Computed values

second transition state in the aqueous cleavage of the Si-H bond of SiH-H on an edge of a ten-atom cage cut from silicon and capped with H, as on a (100) face (a cluster model of silicon) by NH2O⁻, 3 further explicit waters, etchant at 1 mol/L, associative path; at this point: Si-H breaks and H transfer / B3LYP-D4/C-PCM / length of the Si–H bond to the leaving group: 2.128 Å / magnitude of the imaginary vibrational frequency: 540 1/cm
the gas-phase oxidative addition CoH(PF3)3 + SiH2Cl2 → CoH2(SiHCl2)(PF3)3 / ωB97X-D3(BJ) / internuclear distance R(Si-H) of the ruptured bond in the reaction product: 2.11 Å / residual Si···H Mayer bond order in the product after cleavage of that bond: 0.19 / Co-Si distance in the product (new bond): 2.20 Å / Mayer bond order of the new Co-Si bond in the product: 0.81 / Co-H distance in the product (new bond): 1.47 Å / Mayer bond order of the new Co-H bond in the product: 0.64
homogeneous gas reaction in which SiHCl2CH2CH3 and Zn(C2H5)2 swap ligands to yield SiCl2(CH2CH3)2 and ZnH(C2H5) / ωB97X-D3(BJ) / Si–H interatomic distance for the bond that reacts in the first reactant: 1.48 Å / Si–H Mayer bond order in the first reactant (reacting bond): 0.95 / q(Si) (Hirshfeld, reactant 1): 0.36 e / Zn–C bond length (reacting bond, second reactant): 1.96 Å / MBO(Zn–C) for the reacting bond in the second reactant: 0.97 / Zn Hirshfeld charge (reactant 2): 0.48 e
first transition state in the aqueous oxidation of the Si-H bond of SiH(SiH3)(OH)-H (a cluster model of silicon) by HO2⁻, 3 further explicit waters, etchant at 1 mol/L, multistep oxidation; at this point: Si-O forms / B3LYP-D4/C-PCM / length of the Si–H bond to the leaving group: 1.488 Å / magnitude of the imaginary vibrational frequency: 69 1/cm / forming Si–O bond distance: 2.314 Å / angle between the incoming and leaving groups at the reaction center: 77 deg
the intermediate in the aqueous cleavage of the Si-H bond of Si(SiH3)2(OH)-H (a cluster model of silicon) by F⁻ with NH4⁺, 3 further explicit waters, etchant at 1 mol/L, its parts already together, associative path; at this point: adduct / B3LYP-D4/C-PCM / length of the Si–H bond to the leaving group: 1.478 Å / new Si–F bond length: 2.256 Å / ∠(new bond, bond to LG): 79 deg
the first transition state in the aqueous oxidation of the Si-H bond of Si(SiH3)F2-H (a cluster model of silicon) by H2O2 with HCl, 3 further explicit waters, etchant at 1 mol/L, its parts already together, multistep oxidation; at this point: Si-O forms and H transfer / B3LYP-D4/C-PCM / length of the Si–H bond to the leaving group: 1.480 Å / magnitude of the imaginary vibrational frequency: 434 1/cm / forming Si–O bond distance: 1.975 Å / angle between the incoming and leaving groups at the reaction center: 80 deg
vapor-phase oxidative addition (OA) step RhH(PF3)3 + SiH4 → RhH2(SiH3)(PF3)3 / ωB97X-D3(BJ) / internuclear distance R(Si-H) of the ruptured bond in the reaction product: 2.51 Å / residual Si···H Mayer bond order in the product after cleavage of that bond: 0.08 / Rh-Si distance in the product (new bond): 2.38 Å / Mayer bond order of the new Rh-Si bond in the product: 0.84 / Rh-H distance in the product (new bond): 1.59 Å / Mayer bond order of the new Rh-H bond in the product: 0.80
the transition state of the gas-phase protolysis SiH2I2 + (CH3)2NNH2 → SiHI2NHN(CH3)2 + H2, singlet path / ωB97X-D3(BJ) / breaking Si–H bond length: 1.77 Å / MBO of the breaking Si–H bond: 0.52 / breaking H–N bond length: 1.26 Å / MBO of the breaking H–N bond: 0.40 / forming Si–N bond length: 1.84 Å / Si–N Mayer bond order (forming bond): 0.84
the gas-phase protolysis SiH(N(CH3)2)3 + HBr → SiBr(N(CH3)2)3 + H2 / ωB97X-D3(BJ) / Si–H interatomic distance for the bond that reacts in the first reactant: 1.49 Å / Si–H Mayer bond order in the first reactant (reacting bond): 0.97 / q(Si) (Hirshfeld, reactant 1): 0.41 e / H–Br bond length (reacting bond, second reactant): 1.42 Å / MBO(H–Br) for the reacting bond in the second reactant: 0.99
the third transition state in the aqueous cleavage of the Si-H bond of Si(OSiH3)3-H (a cluster model of silicon's native oxide) by OH⁻, 3 further explicit waters, etchant at 1 mol/L, associative path; at this point: H transfer / B3LYP-D4/C-PCM / length of the Si–H bond to the leaving group: 3.381 Å / magnitude of the imaginary vibrational frequency: 711 1/cm
TS of the oxidative addition IrCl(CO)3(g) + SiH2Cl2(g) → IrH(SiHCl2)Cl(CO)3(g), along the singlet reaction coordinate / ωB97X-D3(BJ) / breaking Si–H bond length: 1.54 Å / MBO of the breaking Si–H bond: 0.81 / forming Ir–Si bond length: 2.85 Å / Ir–Si Mayer bond order (forming bond): 0.14 / forming Ir–H bond length: 1.88 Å / Ir–H Mayer bond order (forming bond): 0.14
second transition state in the aqueous cleavage of the Si-H bond of Si(SiH3)F2-H (a cluster model of silicon) by acid hydrolysis with H3O⁺, 3 further explicit waters, etchant at 1 mol/L, associative path; at this point: H transfer / B3LYP-D4/C-PCM / length of the Si–H bond to the leaving group: 1.477 Å / magnitude of the imaginary vibrational frequency: 178 1/cm